Simulation summary

G0W0@ωB97X-D3(BJ)//ωB97X-D3(BJ) gives gaseous RuBr4 (name: ruthenium tetrabromide) (remark: not checked against measurements) an E_B of occupied level 7 (numbered from the HOMO, degenerate levels grouped) of 24.3 eV and an E_B of occupied level 8 (numbered from the HOMO, degenerate levels grouped) of 24.5 eV.
one-shot HSE06 on r2SCAN+rVV10 orbitals and geometries gives a free-standing (101) film of 2 cation layers cut from rutile (P42/mnm) SnO2 (bare) (remark: this method missed its lab check; the k-mesh can miss a band edge) a mean bulk-based ionization potential (IP) of the top and bottom surfaces of 8.78 eV.
r2SCAN on r2SCAN+rVV10 geometries gives intact adsorbed EtSH on bare zinc-blende ZnS(110) (surface coverage 0.82 nm⁻²) an adsorbate-induced vacuum level shift relative to the adsorbate-free surface of -0.61 eV.
r2SCAN predicts that Pt at the Mo(110)/TiN(111) coincidence interface with Ti-terminated TiN (area per solute 0.98 nm², supercell with 14:13 surface cells, rotation angle 0.8°, in-plane strains in TiN of 0.2% and -2.7%) (remark: not checked against measurements; an idealized interface, with no sites tried inside the TiN) has a lowest segregation energy, referenced to a substitutional site in bulk Mo (negative values favour segregation) of -1.01 eV.